- PdLaGe2Si (space group I4mm), -2% biaxial strain parallel to (100): MS2 mean density of states in a window of roughly ±0.2 eV centred on EF 0.275 states/eV per atom
- Al3NAs2 (space group I-4m2): PBEsol on HSE06 bands with spin–orbit coupling directionally averaged electron mobility at 300 K 1403 cm²/(V s), μe,ab (300 K) 1165 cm²/(V s), μe along c at 300 K 1879 cm²/(V s), p-type carrier mobility at 300 K (orientational average) 233.9 cm²/(V s), hole mobility perpendicular to the c axis at 300 K 295.7 cm²/(V s), c-axis hole mobility at 300 K 110.3 cm²/(V s)
- Sc3CuGaAl2Ge2 (space group Amm2): rSCAN (remark: doubtful: it includes the strain energy of another functional's geometry) E_f -0.69 eV per atom
- potassium sodium indium silicide KNaIn2Si2 (space group P4mm): hybrid DFT (HSE06) (remark: doubtful: it includes the strain energy of another functional's geometry) E_f 0.04 eV per atom